AlB2-type TiB₂ [P6/mmm, No. 191] (under an applied pressure of 4.5 GPa) was studied in PBEsol, where its e-ph coupling constant equals 0.112 and its mean free path le of conduction electrons at 300 K equals 43.62 nm.
L12 ScAl₃ [Pm3̄m, No. 221] (biaxially strained by -4.5% in the (110) plane) was studied in PBEsol, where its e-ph coupling constant equals 0.194 and its mean free path le of conduction electrons at 300 K equals 23.19 nm.
In experiments on V (Im-3m) at ambient pressure, the electron–phonon coupling constant is 0.59 (empirical value). Within PBEsol, V [Im-3m] (at 16 GPa) (remark: doubtful) is found to have an e-ph coupling constant of 1.437.
AuCu3-type ScIn₃ [Pm3̄m, No. 221] was studied in r2SCAN, where its e-ph coupling constant equals 0.546 and its mean free path le of conduction electrons at 300 K equals 8.230 nm.
Within PBEsol, RuTi [Pm3̄m, No. 221] (keeping the RuAl lattice) is found to have an e-ph coupling constant of 0.140 and a mean free path le of conduction electrons at 300 K of 37.16 nm.
Within PBEsol, A15 V₃Pt (remark: doubtful) is found to have an e-ph coupling constant of 1.195 and a mean free path le of conduction electrons at 300 K of 0.942 nm.
Within PBEsol, rock-salt InP [Fm-3m] is found to have an e-ph coupling constant of 0.875 and a mean free path le of conduction electrons at 300 K of 4.049 nm.
fluorite-type LaH2 [Fm-3m] was studied in r2SCAN, where its e-ph coupling constant equals 0.260 and its mean free path le of conduction electrons at 300 K equals 8.106 nm.